DFT results

Compound & Symmetry & Theory & Formation energy from the elements [eV per atom] \\
\hline
vaterite LuBO3 & C2/c & r²SCAN & -3.33 \\
CrMnGaC & R3m & r²SCAN & -0.10 \\